Calculated properties

1,3-dimethylimidazol-2-ylidene adsorbed on bare Ru(0001), 0.99 intact molecules per nm²
functional: r2SCAN+rVV10
E$_{def}$(surface): 0.66 eV
adsorbate strain energy (distortion/interaction analysis): 2.54 eV
interaction energy between the deformed adsorbate and the deformed surface: -6.33 eV
nonlocal vdW term of the adsorption energy: -0.82 eV

Pt$_2$Al$_3$ [#164], aluminum on the platinum site
functional: r2SCAN + defect scattering theory
remark: not checked against measurements
average residual resistivity per at.% over crystal directions, dilute limit: 9.25 μΩ cm per at.%
specific residual resistivity along the a axis (dilute limit): 5.35 μΩ cm per at.%
out-of-plane (c-axis) residual resistivity per at.%, dilute limit: 17.0 μΩ cm per at.%

a-In-Ga-O (cation ratio In:Ga = 3:1), O atom (bonded to 3 In and 1 Ga; to 2 In and 1 Ga without the defect; 3.59 Å from the defect) at interstitial H (charge +1; as a hydroxyl; nearest metals Ga at 2.3 Å, In at 2.6 Å, In at 2.8 Å, In at 3.0 Å and In at 3.0 Å)
functional: HSE06 on r2SCAN geometries
remark: such values missed their lab check; a learned potential made the glass; the sign means little, as η is near 1
C_Q (e²qQ/h) of ¹⁷O: 2.66 MHz

ZrBr3 [P63/mcm]
functional: rev-vdW-DF2
remark: has imaginary modes; open d shells are described poorly without a U
atomic volume: 31 Å³ per atom

diamond cubic Si [#227], boron-aluminum pair (B$_{Si}$–Al$_{Si}$), lowest-energy structure taken separately for each charge
functional: r²SCAN
remark: the pair may not be bound
(-2/-1) CTL above the VBM: 0.32 eV
d(E$_T$ − E$_V$)/dp, -1/-2 level: -5 meV/GPa
rate of change with pressure of E$_C$ − E$_T$ for the (-1/-2) level: -13 meV/GPa

BaPt [#194], DFT-r2SCAN optimised crystal structure
functional: PBEsol + Boltzmann transport with a constant relaxation time
remark: the same calculation in r2SCAN missed its lab check on Hall coefficients for a constant mean free path; a component's sign depends on the scattering that is assumed
ordinary low-field Hall coefficient R$_H$ for B ∥ a at 295 K (negative for electrons): 26.7 ×10⁻¹⁰ m³/C
ordinary Hall coefficient R$_0$ in the low-field limit (T = 295 K, H ∥ c, negative for electrons): 8.25 ×10⁻¹⁰ m³/C
ordinary Hall effect (OHE) coefficient averaged over orientations at 295 K (weak field, negative for electrons): 20.6 ×10⁻¹⁰ m³/C

oxygen vacancy near the interface of a HfO$_2$/SiO$_2$ bilayer on (001)-oriented Si$_{0.5}$Ge$_{0.5}$ strained to the lattice parameter of Si, 0.1 Å into the amorphous SiO2 from interface 1, the upper (001) face of Si0.5Ge0.5 against SiO2, at a site bonded to 2 Si
functional: HISS
remark: one site in one model; not converged with the cell's size; the same calculation in HSE06 missed its lab check
U_eff = E(q+1) + E(q−1) − 2E(q) at q = -1: -1.76 eV

wurtzite GaN with Sc on 25% of the cation sites, (0001) film at -3% biaxial strain, one quasi-random Ga36Sc12N48 cell, lowest unconstrained path found for polarization reversal in 48 formula units
functional: r²SCAN
remark: not checked against measurements
polarization switching barrier: 101.9 meV per formula unit